Computed values

Formula & System & Theory & Remark & Result \\
\hline
Ni(acac)2/SiH2Cl2 thermal ALD process for NiSi on NiSi(111) with mixed Ni/Si termination & doses: 10 Pa for 2 s then 100 Pa for 10 s, with 5 s purges, acac: acetylacetonate & a mean-field microkinetic model on optB88-vdW//rev-vdW-DF2 (worse than guessing on published processes) & this model missed its lab check; growth from the precursor alone may be false; the model has no sink for the precursor's carbon, so any that stays limits growth; some by-products' volatility is assumed; saturation is unsure, as dense layers rebuild the surface; no growth of NiSi, with solid SiO2 favoured; that may be false, as this functional puts deposition too far uphill; not yet steady & net Ni atom uptake per ALD cycle at 400 °C 0.00 atoms/nm²; net Si atom uptake per ALD cycle at 400 °C 0.00 atoms/nm² \\
thermal ALD of NiSi2 on Si-terminated NiSi2(111) from Ni(Me-amd)2, then Si2H6 & doses: 10 Pa for 2 s then 100 Pa for 10 s, with 5 s purges, Me-amd: N,N'-dimethylacetamidinate & a mean-field microkinetic model on r2SCAN+rVV10//rev-vdW-DF2 (worse than guessing on published processes) & this model missed its lab check; growth from the precursor alone may be false; the precursor already loosens a ligand as it lands; the model has no sink for the precursor's carbon, so any that stays limits growth; saturation is unsure, as dense layers rebuild the surface; unlimited, CVD-like growth from an endless supply of gas, with solid C favoured; the amount may depend on the film's assumed reach & net Ni atom uptake per ALD cycle at 300 °C 43 atoms/nm²; net Si atom uptake per ALD cycle at 300 °C 86 atoms/nm²; net Ni atom uptake per ALD cycle at 400 °C 53 atoms/nm²; net Si atom uptake per ALD cycle at 400 °C 110 atoms/nm² \\